(101) face of α-cristobalite (SiO₂) bearing 4.9 single silanols (≡Si–OH) per square nanometre, reaction O-Si(SiCl3)Cl2* + iPrOH → O-Si(SiCl3)Cl(OiPr)* + HCl (co-reactant's ligand exchange; following O-H* + Si2Cl6 → O-Si(SiCl3)Cl2* + HCl; the grafted Si is bonded to one O of the surface; SiCl3 = trichlorosilyl), lateral cell size 1.63 nm² | HSE06-D3(BJ)//r2SCAN+rVV10 (remark: not checked against measurements) | energy of adsorption of the unreacted species (exothermic taken as negative): -0.87 eV | E_rxn (non-interacting reactants to non-interacting products): -0.28 eV | reaction energy ΔEr before product desorption, referenced to the separated reactants: -0.80 eV | desorption energy of the gaseous byproduct: 0.53 eV
clean adatom-covered Ge(111)-(2×2) surface, reaction BCl3(g) → BCl2* + Cl* (dissociative adsorption; BCl2 goes to the Ge rest atom and Cl to the Ge adatom) at an adatom and the nearest rest atom (bare Ge and bare Ge), lateral cell area of 1.66 nm² | HSE06-D3(BJ)//r2SCAN+rVV10 (remark: not checked against measurements) | precursor-state adsorption energy before reaction (negative = bound): -1.18 eV | product energy referenced to the separated reactants: -1.16 eV